Simulation summary

- vacuum-separated HfO$_{2}$ (001) slab containing 6 cation planes and constructed from the antipolar orthorhombic structure (space group Pbca), a × b × c = 10.0 × 5.2 × 5.0 Å for indexing, unterminated, 1 Ti_Hf in a 52 Å² surface cell, dopants in the sub-surface cation layer: r2SCAN+rVV10 (remark: not checked against measurements) mean effective coordination number (ECoN) of Ti 5.5, average Ti bond length 1.993 angstrom, average Bader charge of Ti 2.31 e, average change in the vectors between bonded atoms far from any dopant 0.01 angstrom